DFT results

FeCo<sub>5</sub>(10-10) (space group P-62m), 11.1-Å-thick slab by DFT-PBEsol -> work function Φ 4.51 eV
Rh2CuAl8 (space group C2/m), (010) surface, 6.8 Å film by AM05 -> work function Φ 4.19 eV
YNi<sub>4</sub>Sb<sub>2</sub>(100) (space group P4<sub>2</sub>/mnm), 7.4-Å-thick slab by DFT-PBEsol -> work function Φ 4.50 eV
Mg<sub>4</sub>IrCu(110) (space group P4/mmm), 9.1-Å-thick slab by r2SCAN-L -> work function Φ 4.03 eV